With DFT (LDA), we obtain for TiO2 in the rutile structure with Ge occupying 1 of the Ti sites in 8 formula units ((110) film clamped to the lattice of SnO2, space group P1, the ideal rutile cell's axes a ≤ b, single domain at 0 K and fixed strain) (remark: the same calculation in r2SCAN+rVV10 missed its lab check; for one orientation of the dopants; the cell is polar, so this may be a frozen ferroelectric's response; undoped rutile TiO2 comes out much too soft) an average static permittivity ⟨εs⟩ of 127, an out-of-plane static dielectric constant of 55.4, a static dielectric constant ε0 in the a direction of 56.7, a static permittivity εb of 65.1 and a static εr along c of 260. Calculations on monoclinic (P21/c) ZrO2 with N on 3.12% of the anion sites and F on 3.12% of the anion sites (stress-free, Zr32O60N2F2 cell) with hybrid DFT (HSE06) yield a one third of the trace of the static dielectric tensor at fixed strain of 19.1, a minimum principal value of the static relative permittivity tensor at fixed strain of 16.4, a median principal value of the static relative permittivity tensor, constant strain of 20.1 and a largest principal static relative permittivity ε^S of 20.9. With DFT (LDA), we obtain for polar orthorhombic ZrO2 with Ce substituting for 12.5% of the cations ((001) film, +2% epitaxial strain, one Zr28Ce4O64 SQS supercell) (remark: not checked against measurements) a one third of the trace of the static dielectric tensor at fixed strain of 29.8, an εzz^S (static, z along the film normal) of 32.0, a ⟨ε∞⟩ of 5.82, a long-axis (a) static dielectric constant, strain-clamped of 24.9, a low-frequency dielectric constant along [010], clamped cell of 32.4 and a κ along the polar axis c (static, fixed strain) of 32.0. With r²SCAN+rVV10, we obtain for ZrO2:Gd (6.25 cat%) in the monoclinic P21/c phase with compensating V_O on 1.56% of sites (εxx = εyy = -1% referred to the polar phase's (001) plane, this phase's own lowest-energy orientation, one SQS realization, Zr30Gd2O63) (remark: not checked against measurements) a one third of the trace of the static dielectric tensor at fixed strain of 18.9, a strain-clamped static relative permittivity normal to the film, longest cell axis out of plane and unique twofold axis in plane of 16.2, a ⟨ε∞⟩ of 4.82, a minimum principal value of the static relative permittivity tensor at fixed strain of 16.0, a median principal value of the static relative permittivity tensor, constant strain of 19.9 and a largest principal static relative permittivity ε^S of 20.8. Calculations on vacancy-compensated, anion-doped Pca2₁ HfO2 with N on 3.12% of anion sites and 1.56% of O sites empty ((111) epilayer, biaxial strain ε∥ = -2%, cell contents Hf32O61N2) with r²SCAN+rVV10 (remark: not checked against measurements) yield a one third of the trace of the static dielectric tensor at fixed strain of 20.0, an εzz^S (static, z along the film normal) of 21.3, a ⟨ε∞⟩ of 4.82, a long-axis (a) static dielectric constant, strain-clamped of 18.0, a low-frequency dielectric constant along [010], clamped cell of 20.8 and a κ along the polar axis c (static, fixed strain) of 21.2. With DFT (LDA), we obtain for Al-doped m-ZrO2 (P21/c, 12.5% cation substitution, charge-compensating vacancies at 3.12% of O sites, dopants sequentially filling neighboring cation planes normal to the polar-phase b axis) (supercell of Zr28Al4O62, σij = 0 for all components) a one third of the trace of the static dielectric tensor at fixed strain of 18.1, a minimum principal value of the static relative permittivity tensor at fixed strain of 15.9, a median principal value of the static relative permittivity tensor, constant strain of 18.7 and a largest principal static relative permittivity ε^S of 19.8. Calculations on polar orthorhombic (Pca21) HfO2 with La on 12.5% of the cation sites and compensating vacancies on 3.12% of the O sites, with the dopants clustered on neighbouring sites (stress-free, Hf28La4O62 cell) with DFT (LDA) (remark: the polar phase is strongly distorted) yield a one third of the trace of the static dielectric tensor at fixed strain of 36.5, a long-axis (a) static dielectric constant, strain-clamped of 23.7, a low-frequency dielectric constant along [010], clamped cell of 54.0 and a κ along the polar axis c (static, fixed strain) of 31.8. With DFT (LDA), we obtain for anatase-type TiO2 containing 1 oxygen vacancy and 2 Ti-site Dy for every 8 formula units (energetically most favorable arrangement found, stress-free cell (P1), referred to ideal anatase axes with a ≤ b, mechanically clamped single-domain response at 0 K) (remark: the same calculation in r2SCAN+rVV10 missed its lab check; the anatase cell is probably only metastable; the anatase cell is partly reconstructed) an average static permittivity ⟨εs⟩ of 20.0, a static dielectric constant ε0 in the a direction of 16.4, a static permittivity εb of 23.5 and a static εr along c of 20.1. Calculations on Hf0.5Zr0.5O2:Ga (12.5 cat%) in the monoclinic P21/c phase with compensating V_O on 3.12% of sites (εxx = εyy = +2% referred to the polar phase's (001) plane, this phase's own lowest-energy orientation, one SQS realization, Hf14Zr14Ga4O62) with r²SCAN+rVV10 (remark: not checked against measurements) yield a one third of the trace of the static dielectric tensor at fixed strain of 18.0, an εzz(0) at fixed strain, z along the film normal, long and twofold axes perpendicular to z of 19.9, a ⟨ε∞⟩ of 4.59, a minimum principal value of the static relative permittivity tensor at fixed strain of 16.0, a median principal value of the static relative permittivity tensor, constant strain of 18.0 and a largest principal static relative permittivity ε^S of 20.0. With DFT (r2SCAN), we obtain for P42/nmc-phase HfO2 with 6.25% Si on the cation sublattice, dopants filling neighbouring cation planes one by one, the planes normal to the b axis of the polar phase (supercell of Hf30Si2O64, σij = 0 for all components) (remark: the same calculation in r2SCAN+rVV10 missed its lab check; the tetragonal cell is distorted, and is tetragonal only on average; functionals disagree widely; the atoms moved further after the cell was relaxed, which leaves some stress) a one third of the trace of the static dielectric tensor at fixed strain of 38.4, a minimum principal value of the static relative permittivity tensor at fixed strain of 18.8, a median principal value of the static relative permittivity tensor, constant strain of 44.1 and a largest principal static relative permittivity ε^S of 52.3. With DFT (r2SCAN), we obtain for monoclinic (P21/c) HfO2 with Ca on 3.12% of the cation sites and compensating vacancies on 1.56% of the O sites (stress-free, one quasi-random Hf31CaO63 cell) a one third of the trace of the static dielectric tensor at fixed strain of 17.5, a minimum principal value of the static relative permittivity tensor at fixed strain of 14.6, a median principal value of the static relative permittivity tensor, constant strain of 18.3 and a largest principal static relative permittivity ε^S of 19.6. Calculations on La/Ta co-doped tetragonal HfO2 (P42/nmc) with 6.25% La and 6.25% Ta on the cation sites (fully relaxed, single Hf28La2Ta2O64 SQS) with DFT (PBEsol) (remark: the same calculation in r2SCAN+rVV10 missed its lab check; the tetragonal cell is distorted, and is tetragonal only on average) yield a one third of the trace of the static dielectric tensor at fixed strain of 35.4, a minimum principal value of the static relative permittivity tensor at fixed strain of 22.1, a median principal value of the static relative permittivity tensor, constant strain of 40.2 and a largest principal static relative permittivity ε^S of 44.0. Calculations on tetragonal (P42/nmc) HfO2 doped with 12.5 at.% Sn (cation basis) (fully relaxed, single Hf28Sn4O64 SQS) with DFT (LDA) (remark: the same calculation in r2SCAN+rVV10 missed its lab check; the tetragonal cell is distorted, and is tetragonal only on average) yield a one third of the trace of the static dielectric tensor at fixed strain of 41.1, a minimum principal value of the static relative permittivity tensor at fixed strain of 18.4, a median principal value of the static relative permittivity tensor, constant strain of 45.6 and a largest principal static relative permittivity ε^S of 59.4. With DFT (LDA), we obtain for a (110) superlattice of rutile TiO2 and ZrO2 (1 and 3 cation planes in turn, stress-free, space group Pm, the ideal rutile cell's axes a ≤ b, single domain at 0 K and fixed strain) (remark: the same calculation in r2SCAN+rVV10 missed its lab check; the cell is polar, so this may be a frozen ferroelectric's response; undoped rutile TiO2 comes out much too soft) an average static permittivity ⟨εs⟩ of 36.6, a static dielectric constant perpendicular to the layers of 40.0, a static dielectric constant ε0 in the a direction of 37.5, a static permittivity εb of 37.5 and a static εr along c of 34.8. Calculations on Al-doped rutile TiO2 with 2 Al replacing Ti and 1 O vacancy per 16 formula units (lowest-energy configuration found, (001) film under +2% biaxial strain, space group Cm, ideal rutile axes with a ≤ b, single domain at 0 K and constant strain) with r²SCAN+rVV10 with PBEsol's Born charges and ε∞ (remark: this method missed its lab check; the rutile cell can't hold a distortion that may lower it; a very soft mode makes the permittivity uncertain normal to the film; the cell is polar, so this may be a frozen ferroelectric's response; undoped rutile TiO2 comes out much too soft) yield an average static permittivity ⟨εs⟩ of 251, an out-of-plane static dielectric constant of 520, a static dielectric constant ε0 in the a direction of 117, a static permittivity εb of 117 and a static εr along c of 520. With DFT (r2SCAN), we obtain for Ce-doped monoclinic Hf0.5Zr0.5O2 (P21/c) with 6.25% of cation sites substituted (εxx = εyy = -3% referred to the polar phase's (001) plane, this phase's own lowest-energy orientation, one SQS realization, Hf15Zr15Ce2O64) (remark: not checked against measurements) a one third of the trace of the static dielectric tensor at fixed strain of 18.7, a strain-clamped static relative permittivity normal to the film, longest cell axis out of plane and unique twofold axis in plane of 16.2, a ⟨ε∞⟩ of 4.84, a minimum principal value of the static relative permittivity tensor at fixed strain of 15.9, a median principal value of the static relative permittivity tensor, constant strain of 19.5 and a largest principal static relative permittivity ε^S of 20.8. With r²SCAN+rVV10, we obtain for polar orthorhombic (Pca21) ZrO2 with Al on 3.12% of the cation sites, Ga on 3.12% of the cation sites and compensating vacancies on 1.56% of the O sites (stress-free, one quasi-random Zr30AlGaO63 cell) a one third of the trace of the static dielectric tensor at fixed strain of 28.6, a long-axis (a) static dielectric constant, strain-clamped of 21.2, a low-frequency dielectric constant along [010], clamped cell of 28.0 and a κ along the polar axis c (static, fixed strain) of 36.7. With DFT (PBEsol), we obtain for Ba-doped tetragonal (P42/nmc) Hf0.5Zr0.5O2 with Ba on 3.12% of cation sites and compensating vacancies on 1.56% of O sites (εxx = εyy = -1% referred to the polar phase's (111) plane, this phase's own lowest-energy orientation, one SQS realization, Zr16Hf15BaO63) (remark: the same calculation in r2SCAN+rVV10 missed its lab check; the tetragonal cell is distorted, and is tetragonal only on average) a one third of the trace of the static dielectric tensor at fixed strain of 30.7, a zero-frequency out-of-plane permittivity, strain-clamped, with the fourfold axis roughly 55° from the film normal of 31.6, a minimum principal value of the static relative permittivity tensor at fixed strain of 28.0, a median principal value of the static relative permittivity tensor, constant strain of 31.3 and a largest principal static relative permittivity ε^S of 32.9. Calculations on HfO2 in the monoclinic P21/c phase (epitaxially strained to the (101) plane of the polar phase at +3% biaxial strain, in its own lowest-energy orientation) with r²SCAN+rVV10 (remark: not checked against measurements) yield a one third of the trace of the static dielectric tensor at fixed strain of 17.4, a static permittivity normal to the film (at fixed strain, with its long axis at about 45° to the film's normal, its twofold axis in the film's plane and the normal within its obtuse angle) of 19.0, a ⟨ε∞⟩ of 4.69, a minimum principal value of the static relative permittivity tensor at fixed strain of 14.7, a median principal value of the static relative permittivity tensor, constant strain of 17.8 and a largest principal static relative permittivity ε^S of 19.9. Calculations on the polar Pca2₁ phase of Hf0.5Zr0.5O2 with 3.12 cat.% Be and compensating vacancies on 1.56% of O sites ((111) film, +2% epitaxial strain, one Zr16Hf15BeO63 SQS supercell) with DFT (LDA) (remark: not checked against measurements) yield a one third of the trace of the static dielectric tensor at fixed strain of 25.1, an εzz^S (static, z along the film normal) of 24.9, a ⟨ε∞⟩ of 5.22, a long-axis (a) static dielectric constant, strain-clamped of 21.0, a low-frequency dielectric constant along [010], clamped cell of 27.7 and a κ along the polar axis c (static, fixed strain) of 26.6. Calculations on Al-doped tetragonal (P42/nmc) Hf0.5Zr0.5O2 with Al on 6.25% of cation sites and compensating vacancies on 1.56% of O sites (εxx = εyy = -3% referred to the polar phase's (001) plane, this phase's own lowest-energy orientation, one SQS realization, Hf15Zr15Al2O63) with DFT (PBEsol) (remark: the same calculation in r2SCAN+rVV10 missed its lab check; the tetragonal cell is distorted, and is tetragonal only on average) yield a one third of the trace of the static dielectric tensor at fixed strain of 29.5, a through-thickness static dielectric constant κ at constant strain, for a film with its fourfold axis along the normal of 19.3, a minimum principal value of the static relative permittivity tensor at fixed strain of 19.3, a median principal value of the static relative permittivity tensor, constant strain of 33.0 and a largest principal static relative permittivity ε^S of 36.2. With r²SCAN+rVV10, we obtain for the polar Pca2₁ phase of HfO2 with 6.25 cat.% Sc and compensating vacancies on 1.56% of O sites ((111) film, 0% epitaxial strain, one Hf30Sc2O63 SQS supercell) (remark: not checked against measurements) a one third of the trace of the static dielectric tensor at fixed strain of 20.8, an εzz^S (static, z along the film normal) of 20.6, a ⟨ε∞⟩ of 4.70, a long-axis (a) static dielectric constant, strain-clamped of 18.5, a low-frequency dielectric constant along [010], clamped cell of 22.1 and a κ along the polar axis c (static, fixed strain) of 21.8. With DFT (PBEsol), we obtain for perovskite SrHfO3 with 2 Sc for Hf and 1 O vacancy in 8 formula units (lowest arrangement found, stress-free, space group Pm, pseudocubic axes a ≤ b ≤ c, single domain at 0 K and fixed strain) (remark: the same calculation in r2SCAN+rVV10 missed its lab check) an average static permittivity ⟨εs⟩ of 27.1, a static dielectric constant ε0 in the a direction of 29.1, a static permittivity εb of 26.3 and a static εr along c of 26.0. Calculations on Ga-doped tetragonal (P42/nmc) Hf0.5Zr0.5O2 with Ga on 6.25% of cation sites and compensating vacancies on 1.56% of O sites (εxx = εyy = -1% referred to the polar phase's (111) plane, this phase's own lowest-energy orientation, one SQS realization, Hf15Zr15Ga2O63) with DFT (LDA) (remark: the same calculation in r2SCAN+rVV10 missed its lab check; the tetragonal cell is distorted, and is tetragonal only on average) yield a one third of the trace of the static dielectric tensor at fixed strain of 37.5, a zero-frequency out-of-plane permittivity, strain-clamped, with the fourfold axis roughly 55° from the film normal of 39.3, a minimum principal value of the static relative permittivity tensor at fixed strain of 20.1, a median principal value of the static relative permittivity tensor, constant strain of 45.0 and a largest principal static relative permittivity ε^S of 47.4.